Calculated properties

When an O atom (bonded to 1 In and 3 Zn; 3.38 Å from the defect) at an O vacancy holding one H (charge -1; as H on metal; the missing O was bonded to 1 In, 1 Ga and 1 Zn; nearest metals Zn at 1.7 Å, Ga at 1.7 Å, In at 2.3 Å, In at 2.8 Å and Zn at 3.2 Å) in amorphous In-Ga-Zn-O (In:Ga:Zn = 2:1:3) is calculated with r2SCAN meta-GGA (remark: not checked against measurements; a learned potential made the glass; it may ionize in a larger cell; metals trap two of the electrons, and in HSE06 such forms are almost never as stable as charge +1; without the cell's charged background, about 0.2 eV higher per unit of positive charge; with the core hole its sign may differ), the initial-state O 1s binding-energy shift (relative to its element's mean in the defect-free film) is -0.05 eV and the initial-state O 1s binding-energy shift (relative to the same atom without the defect) is -0.22 eV.